Simulation summary

formula; symmetry; theory; remark; result
tetragonal In₂Te₅; I4/m; PET-MAD-S 1.6 (machine-learned potential); without LO-TO splitting; top optical phonon 187 cm⁻¹
tetragonal Ba₂ZrSnO₆; P4/mmm; rigid-ion Morse (force field); -; "shear modulus (Hill average) 99.10 GPa; Young's modulus (Hill average) 248.2 GPa; elastic constant C11 324.9 GPa; elastic constant C12 88.79 GPa; elastic constant C13 90.37 GPa; elastic constant C33 315.0 GPa"
ScAgBr4; P2/m; LDA; doubtful; mean electron mass 1.43 electron masses
tetragonal ordered Sn₀.₅Ge₀.₅O₂; P4̄2₁m; PBE; without LO-TO splitting; top optical phonon 752 cm⁻¹